optB88-vdW gives CaAgSeCl in R-3m (+3% biaxial strain in the (0001) plane) an elastic strain energy of 6.101 meV atom⁻¹ and a half-trace of the in-plane stress tensor (compression negative) of 1.458 GPa.
SOGGA predicts that BaCaAg<sub>4</sub>S<sub>4</sub> in #12 has a CBM effective mass of 0.14 mₑ.
PET-OMat-S (machine-learned potential) gives MgZrIrIn in F-43m (-1.5% uniaxial strain along [110]) an elastic strain energy of 1.663 meV atom⁻¹ and a uniaxial stress (tension positive) of -1.967 GPa.
DFT-HSE06 predicts that Y<sub>2</sub>ZrScP<sub>2</sub> in #71 has a DOS within ~0.2 eV of E<sub>F</sub> of 0.830 states/eV per atom, a modulus of rigidity (Hill average) of 62.12 GPa, a polycrystalline Young's modulus (Hill) of 152.2 GPa, a VRH Poisson's ratio of 0.225, a polycrystalline longitudinal elastic wave velocity v<sub>l</sub> of 5.913 km s⁻¹ and a polycrystalline transverse sound velocity of 3.524 km s⁻¹.
rMS-RPBEl gives Fe2GaB2 in Cmmm a DOS within ~0.2 eV of E<sub>F</sub> of 0.228 states/eV per atom, a spin polarisation near the Fermi level of 15.87 % and a largest local magnetic moment (spin contribution) of 1.514 Bohr magnetons.
DFT-r2SCAN gives rock-salt calcia a highest Gamma-point phonon wavenumber of the calculated cell of 291.6 cm^-1.
SevenNet-l3i5 (machine-learned potential) gives Y<sub>3</sub>PS<sub>2</sub> in #71 a lowest optical-branch frequency at the BZ center (negative for an imaginary mode) of 93.58 cm^-1.
DFT-r2SCAN predicts that BaCa<sub>3</sub>Sn<sub>2</sub>Bi<sub>2</sub> in #69 (remark: doubtful: the cell and its end members may not have kept one structure) has a Ca<sub>2</sub>SnBi–Ba<sub>2</sub>SnBi mixing energy (P4/mmm endmembers as reference) of 53.86 meV atom⁻¹.
DFT-PBEsol predicts that NaCaYF6 in P3 has an ε<sub>s</sub> of 9.1.
DFT (LDA) gives Ti<sub>3</sub>Rh<sub>2</sub>Pd in #123 a total magnetic moment per atom of 0.00 μB/atom.
DFT-r2SCAN predicts that ScTi<sub>2</sub>B<sub>4</sub> in #71 has a ΔE<sub>f</sub> of -0.88 eV atom⁻¹.
DFT (LDA) gives SnGe<sub>4</sub>Si in #44 (remark: doubtful: the gap is so narrow that the bands may be crossed or inverted) a calculated E<sub>g</sub>^dir of 0.158 eV.
DFT-HSE06 predicts that TiTaV<sub>2</sub>Ge<sub>2</sub> in #99 has a compression modulus of 191 GPa.
MACE-MPA-0 (machine-learned potential) predicts that TaCo<sub>2</sub>P<sub>2</sub> in #164 has a modulus of rigidity (Hill average) of 77.23 GPa, a polycrystalline Young's modulus (Hill) of 202.7 GPa, a stiffness matrix element C11 of 238.9 GPa, a stiffness matrix element C12 of 125.9 GPa, a stiffness matrix element C13 of 141.2 GPa and a stiffness matrix element C33 of 363.3 GPa.
Stillinger-Weber (force field) gives ordered Zn<sub>0.5</sub>Cd<sub>0.5</sub>Se in #115 a ZnSe–CdSe mixing energy (F-43m endmembers as reference) of 14.24 meV atom⁻¹.
DFT-HSE06 predicts that SrV<sub>2</sub>PdO<sub>8</sub> in #147 has a calculated band gap of 3.43 eV.
DFT-r2SCAN predicts that PbZn<sub>2</sub>Te<sub>3</sub> in #44 has a hole effective mass (harmonic mean over directions) of 0.376 mₑ.
vdW-DF3-opt1 gives Cd<sub>2</sub>Be<sub>2</sub>STe<sub>3</sub> in #156 a volume per atom of 25.7 A^3/atom.
DFT-HSE06 predicts that cobalt distannide in #140 (+3% [110] uniaxial strain) (remark: without LO-TO splitting) has a highest-frequency Γ mode without LO–TO splitting of 233 cm^-1.
vdW-DF gives In<sub>2</sub>AlGaS<sub>4</sub> in #121 a calculated band gap of 0.00 eV.
DFT-r2SCAN predicts that BaSr3Mg2Sb4 in Cm has a mean interatomic distance between antimony and its 2 nearest neighbouring atoms of 2.941 Å.
DFT-r2SCAN predicts that Ti<sub>3</sub>ReNi<sub>2</sub> in #123 (-3% [100] uniaxial strain) (remark: without LO-TO splitting) has a highest-frequency Γ mode without LO–TO splitting of 298 cm^-1.
DFT-HSE06 gives HfAu<sub>2</sub> in #139 a calculated band gap of 0.00 eV.
LDA+U gives zinc orthosilicate in #121 (-0.5% [001] uniaxial strain) an elastic strain energy of 0.056 meV atom⁻¹ and a uniaxial stress (tension positive) of -0.264 GPa.